First-principles data

When Sc5ZrSb6 (No. 12) is calculated with r²SCAN+rVV10, the states at Fermi level with spin-orbit coupling is 0.26 per eV per atom.

When YNi4Sn2 (No. 140) is calculated with r²SCAN, the states at Fermi level with spin-orbit coupling is 0.59 per eV per atom.

We ran r²SCAN on Y2Ni2Pt5Zn (No. 127) and found that its states at Fermi level with spin-orbit coupling is 0.58 per eV per atom and its cohesive energy with spin-orbit coupling is 5.26 eV/atom.

We ran r²SCAN on WPd6Pt (No. 38) and found that its states at Fermi level with spin-orbit coupling is 0.67 per eV per atom.